Formula & Symmetry & System & Functional & Remark & Result \\
\hline
silicon (Si) & - & B_Si-C_i, charge 0, C2v symmetry, local vibrational mode: the highest of 4, mainly a stretch of C-B & PBEsol at r²SCAN's lattice & - & harmonic wavenumber (64-site cell, one k-point) 1151 cm-1 \\
α-quartz silica & - & C_Si-S_O, charge 0, C1 symmetry, local vibrational mode: the highest of 3, in a phonon gap & r2SCAN & its lab check passed, but had no case like this & harmonic wavenumber 1001 cm-1; harmonic wavenumber (¹³C in place of ¹²C at the defect's C) 986 cm-1 \\
Ge(100)-(2×1), with one OH and one H on each dimer, and every OH on the same side of the row & - & band of the Ge-O stretch of OH bonded to Ge (3 modes per cell) at the reacting site before the step O-H* + SiMe3(NMe2) → O-SiMe3* + HNMe2, 1.3 nm² cell & rev-vdW-DF2 & - & harmonic wavenumber (intensity-weighted mean) 614 cm-1 \\
hydroxylated β-Ga2O3(010) (5.8 terminal OH/nm², 5.8 bridging OH/nm²) & - & band of the antisymmetric Ga-O stretch of OH bonded to two Ga (mixed with the skeletal bend at OH bonded to two Ga; Ga-O stretch of OH bonded to Ga; 8 modes per cell), supercell cross-section 1.4 nm² & rev-vdW-DF2 & such values missed their lab check in r2SCAN+rVV10; less sure, as it couples to atoms that were held & harmonic wavenumber (intensity-weighted mean) 568 cm-1 \\
gaseous HSO2⁻ & - & singlet, anion of: hydridodioxosulfur & ωB97X-D3(BJ) & - & harmonic wavenumber (mode 1 of 6 in ascending order) 473 cm-1; harmonic wavenumber (mode 2 of 6 in ascending order) 1033 cm-1; harmonic wavenumber (mode 3 of 6 in ascending order) 1062 cm-1; harmonic wavenumber (mode 4 of 6 in ascending order) 1074 cm-1; harmonic wavenumber (mode 5 of 6 in ascending order) 1145 cm-1; harmonic wavenumber (mode 6 of 6 in ascending order) 2077 cm-1 \\
bare (111)-oriented Cu & - & band of the C-H stretch of CH bonded to two C (4 modes per cell) at the reacting site after the step aniline → NHPh* + H* (aniline dissociates at a bond to H), supercell cross-section 0.9 nm² & r²SCAN+rVV10 & such values missed their lab check in r2SCAN+rVV10; the product may have lower forms & harmonic wavenumber (intensity-weighted mean) 3169 cm-1; anharmonic wavenumber (Morse estimate) 3042 cm-1; harmonic wavenumber with D in place of H 2344 cm-1 \\
indium phosphide (InP) & - & N_P, charge 0, Td symmetry, local vibrational mode: the only one, 3-fold degenerate & HSE06 at r²SCAN's lattice & - & harmonic wavenumber (64-site cell, one k-point) 446 cm-1 \\
hydroxylated rutile SnO2(110), with 4.7 terminal OH and 4.7 bridging OH per nm² & - & band of the O-H stretch of hydrogen-bonded OH bonded to two Sn (6 modes per cell), supercell cross-section 1.3 nm² & rev-vdW-DF2 & such values missed their lab check in r2SCAN+rVV10 & harmonic wavenumber (intensity-weighted mean) 2725 cm-1 \\
4H-SiC & P63mc & S on C's site next to interstitial O, 4H polytype, charge 0, Cs symmetry, local vibrational mode: the 2nd highest of 2, in a phonon gap & HSE06 at r²SCAN's lattice & its lab check passed, but had no case like this; the structure may be metastable in r2SCAN & harmonic wavenumber 702 cm-1 \\
hydroxylated (-111) surface of monoclinic HfO2 with 2.3 terminal OH/nm² and 2.3 bridging OH/nm² & - & band of the antisymmetric C-H stretch of CH3 bonded to C (2 modes per cell) at the reacting site after the step O-H* + ZnEt2 → O-ZnEt* + C2H6, supercell cross-section 1.3 nm² & PBEsol & such values missed their lab check in r2SCAN+rVV10; the product may have lower forms & harmonic wavenumber (intensity-weighted mean) 2976 cm-1 \\
pristine β-Si3N4(0001) & - & band of the N-C stretch of CH2 bonded to C and N (mixed with the N-C stretch of CH3 bonded to N; skeletal bend at Si bonded to four N; the highest in wavenumber of 3 such; one mode per cell) at the reacting site after the step Hf(NEtMe)4 → Hf(NEtMe)3* + NEtMe*, supercell cross-section 1.5 nm² & rev-vdW-DF2 & such values missed their lab check in r2SCAN+rVV10; the product may have lower forms & harmonic wavenumber 1169 cm-1 \\
hydroxylated bixbyite In2O3(111), with 3.4 bridging OH per nm² & - & band of the bend of OH bonded to three In (the higher in wavenumber of 2 such; one mode per cell) at the reacting site after the step O-H* + MoO2Cl2 → O-MoO2Cl* + HCl, 1.8 nm² cell & r²SCAN+rVV10 & such values missed their lab check in r2SCAN+rVV10; the product may have lower forms & harmonic wavenumber 677 cm-1; harmonic wavenumber with D in place of H 514 cm-1 \\
Si2N2O & Cmc21 & P on Si's site next to interstitial H, charge 0, C1 symmetry, local vibrational mode: the highest of 4, mainly a stretch of P-H & PBEsol at r²SCAN's lattice & - & harmonic wavenumber 2252 cm-1 \\
α-Al2O3(0001) (hydroxylated, bridging OH: 15.3 nm⁻²) & - & band of the O-H stretch of hydrogen-bonded OH bonded to two Al (one mode per cell) at the reacting site before the step O-H* + Hf(OMe)4 → O-Hf(OMe)3* + MeOH, supercell cross-section 1.4 nm² & r²SCAN+rVV10 & such values missed their lab check in r2SCAN+rVV10 & harmonic wavenumber 3584 cm-1; harmonic wavenumber with D in place of H 2609 cm-1 \\
AlN(10-10) with all Al on-top sites singly occupied by NH2 and all N on-top sites by H & - & band of the C-H stretch of CH2 bonded to C and N (the 3rd highest in wavenumber of 3 such; 4 modes per cell) at the reacting site after the step N-H* + Hf(NEtMe)4 → N-Hf(NEtMe)3* + HNEtMe, supercell cross-section 0.9 nm² & r²SCAN+rVV10 & noisy force constants; the product may have lower forms & harmonic wavenumber (intensity-weighted mean) 2893 cm-1; anharmonic wavenumber (Morse estimate) 2757 cm-1; harmonic wavenumber with D in place of H 2116 cm-1 \\
gaseous VH3⁻ & - & quartet, anion of: vanadium trihydride & ωB97X-D3(BJ) & - & harmonic wavenumber (mode 1 of 6 in ascending order) 479 cm-1; harmonic wavenumber (mode 2 of 6 in ascending order) 480 cm-1; harmonic wavenumber (mode 3 of 6 in ascending order) 494 cm-1; harmonic wavenumber (mode 4 of 6 in ascending order) 1314 cm-1; harmonic wavenumber (mode 5 of 6 in ascending order) 1315 cm-1; harmonic wavenumber (mode 6 of 6 in ascending order) 1387 cm-1 \\
HZO (HfZrO4) & Pc & C_O-H_i, polar orthorhombic phase, Hf and Zr in alternate (001) planes, charge -3, at a 4-fold site of O, C1 symmetry, local vibrational mode: the 3rd highest of 4 & HSE06 at r²SCAN's lattice & the structure may be metastable in r2SCAN & harmonic wavenumber 1082 cm-1 \\
gaseous In(NCO)⁻ & - & doublet, anion of: (isocyanato)indium & ωB97X-D3(BJ) & - & harmonic wavenumber (mode 1 of 6 in ascending order) 31 cm-1; harmonic wavenumber (mode 2 of 6 in ascending order) 225 cm-1; harmonic wavenumber (mode 3 of 6 in ascending order) 650 cm-1; harmonic wavenumber (mode 4 of 6 in ascending order) 663 cm-1; harmonic wavenumber (mode 5 of 6 in ascending order) 1366 cm-1; harmonic wavenumber (mode 6 of 6 in ascending order) 2289 cm-1 \\
monoclinic ZrO2 & P21/c & Si on Zr's site next to interstitial H, charge -1, C1 symmetry, local vibrational mode: the highest of 6, mainly a stretch of Si-H & HSE06 at r²SCAN's lattice & - & harmonic wavenumber 2696 cm-1 \\
gaseous InClI & - & name: chloroiodoindium & ωB97X-D3(BJ) & - & harmonic wavenumber (mode 1 of 3 in ascending order) 70 cm-1; harmonic wavenumber (mode 2 of 3 in ascending order) 206 cm-1; harmonic wavenumber (mode 3 of 3 in ascending order) 354 cm-1 \\
gaseous MnOBr & - & name: bromooxomanganese & ωB97X-D3(BJ) & - & harmonic wavenumber (mode 1 of 4 in ascending order) 76 cm-1; harmonic wavenumber (mode 2 of 4 in ascending order) 101 cm-1; harmonic wavenumber (mode 3 of 4 in ascending order) 295 cm-1; harmonic wavenumber (mode 4 of 4 in ascending order) 600 cm-1 \\